Calculated properties

NdPdGa₆ (space group No. 123) / SevenNet-l3i5 (machine-learned potential) / VRH shear modulus G 10.30 GPa / E_VRH 29.57 GPa / single-crystal elastic constant C11 92.02 GPa / single-crystal elastic constant C12 63.70 GPa / single-crystal elastic constant C13 69.51 GPa / single-crystal elastic constant C33 88.57 GPa
Ba₂AgCu (space group No. 160) / MACE-MPA-0 (machine-learned potential) / VRH shear modulus G 6.45 GPa / E_VRH 16.45 GPa / single-crystal elastic constant C11 29.98 GPa / single-crystal elastic constant C12 10.56 GPa / single-crystal elastic constant C13 4.54 GPa / single-crystal elastic constant C33 16.83 GPa
ScAgS₂ (space group No. 113) / PET-MAD-S 1.6 (machine-learned potential) / VRH shear modulus G 36.21 GPa / E_VRH 92.81 GPa / single-crystal elastic constant C11 113.9 GPa / single-crystal elastic constant C12 47.39 GPa / single-crystal elastic constant C13 50.01 GPa / single-crystal elastic constant C33 114.2 GPa
Au2CaSiS4 (space group Pmn21) / GGA-PBEsol / VRH shear modulus G 13.01 GPa / E_VRH 35.43 GPa / Poisson's ratio (Voigt–Reuss–Hill average) 0.362 / longitudinal wave velocity of the polycrystalline aggregate 3.278 km s⁻¹ / transverse sound velocity vt of the polycrystalline aggregate 1.526 km s⁻¹
BeCuP (space group R-3m) / PET-OMAD-S (machine-learned potential) / VRH shear modulus G 42.74 GPa / E_VRH 115.4 GPa / single-crystal elastic constant C11 194.8 GPa / single-crystal elastic constant C12 108.8 GPa / single-crystal elastic constant C13 90.40 GPa / single-crystal elastic constant C33 188.9 GPa
SrMn2C2 (space group I4/mmm) / MACE-MPA-0 (machine-learned potential) / VRH shear modulus G 46.62 GPa / E_VRH 123.4 GPa / single-crystal elastic constant C11 220.8 GPa / single-crystal elastic constant C12 85.84 GPa / single-crystal elastic constant C13 68.72 GPa / single-crystal elastic constant C33 171.4 GPa
Nb₅Cr (space group No. 65) / PET-OMat-S (machine-learned potential) / VRH shear modulus G 23.68 GPa / E_VRH 68.05 GPa / Poisson's ratio (Voigt–Reuss–Hill average) 0.437 / longitudinal wave velocity of the polycrystalline aggregate 5.041 km s⁻¹ / transverse sound velocity vt of the polycrystalline aggregate 1.690 km s⁻¹ / Debye temperature from elastic constants 221.6 K
Zn3SSeTe (space group Imm2) / PET-OMat-S (machine-learned potential) / VRH shear modulus G 26.13 GPa / E_VRH 67.52 GPa / Poisson's ratio (Voigt–Reuss–Hill average) 0.292 / longitudinal wave velocity of the polycrystalline aggregate 4.240 km s⁻¹ / transverse sound velocity vt of the polycrystalline aggregate 2.298 km s⁻¹ / Debye temperature from elastic constants 263.5 K
Ga3Al3As2Sb4 (space group P3m1) / PET-MAD-S 1.6 (machine-learned potential) / VRH shear modulus G 31.01 GPa / E_VRH 78.08 GPa / single-crystal elastic constant C11 97.07 GPa / single-crystal elastic constant C12 35.25 GPa / single-crystal elastic constant C13 25.54 GPa / single-crystal elastic constant C33 120.1 GPa
CdZn₄Se₃Te₂ (space group No. 160) / PET-MAD-S 1.6 (machine-learned potential) / VRH shear modulus G 23.65 GPa / E_VRH 61.41 GPa / single-crystal elastic constant C11 84.97 GPa / single-crystal elastic constant C12 32.77 GPa / single-crystal elastic constant C13 29.89 GPa / single-crystal elastic constant C33 102.5 GPa
In₅GaAs₃PSb₂ (space group No. 1) / GGA-PBEsol / VRH shear modulus G 25.36 GPa / E_VRH 65.73 GPa / highest Γ-point phonon frequency of the simulation cell 302.4 cm^-1 / ΔH_mix relative to In₅GaP₄Sb₂ (C222) and In₅GaAs₄Sb₂ (C222) 1.032 meV atom⁻¹ / Poisson's ratio (Voigt–Reuss–Hill average) 0.296 / calculated Vickers hardness (empirical relation) 3.830 GPa
In₂Al₄P₃As₃ (space group No. 156) / GFN1-xTB (tight binding) / VRH shear modulus G 22.48 GPa / E_VRH 60.56 GPa / single-crystal elastic constant C11 98.15 GPa / single-crystal elastic constant C12 54.58 GPa / single-crystal elastic constant C13 40.09 GPa / single-crystal elastic constant C33 129.2 GPa
SrCa₂Cd₃Se₆ (space group No. 5) / PET-OMat-S+D3(BJ) (machine-learned potential) / VRH shear modulus G 27.26 GPa / E_VRH 70.38 GPa / highest Γ-point phonon frequency of the simulation cell 214.6 cm^-1 / Poisson's ratio (Voigt–Reuss–Hill average) 0.291 / longitudinal wave velocity of the polycrystalline aggregate 4.120 km s⁻¹ / transverse sound velocity vt of the polycrystalline aggregate 2.237 km s⁻¹
Ca₄Zn₂NiRu₃ (space group No. 8) / PET-OMat-S (machine-learned potential) / VRH shear modulus G 34.33 GPa / E_VRH 88.72 GPa / highest Γ-point phonon frequency of the simulation cell 258.4 cm^-1 / ΔH_mix relative to Ca₂ZnNi₂ (Immm) and Ca₂ZnRu₂ (Immm) 24.49 meV atom⁻¹ / Poisson's ratio (Voigt–Reuss–Hill average) 0.292 / longitudinal wave velocity of the polycrystalline aggregate 4.709 km s⁻¹
CaIr₂O₆ (space group No. 162) / MACE-MPA-0 (machine-learned potential) / VRH shear modulus G 31.22 GPa / E_VRH 83.91 GPa / single-crystal elastic constant C11 167.1 GPa / single-crystal elastic constant C12 97.86 GPa / single-crystal elastic constant C13 59.96 GPa / single-crystal elastic constant C33 94.39 GPa
YMoN₃ (space group No. 26) / PET-OMat-S+D3(BJ) (machine-learned potential) / VRH shear modulus G 70.44 GPa / E_VRH 181.7 GPa / Poisson's ratio (Voigt–Reuss–Hill average) 0.289 / longitudinal wave velocity of the polycrystalline aggregate 6.358 km s⁻¹ / transverse sound velocity vt of the polycrystalline aggregate 3.461 km s⁻¹ / Debye temperature from elastic constants 491.2 K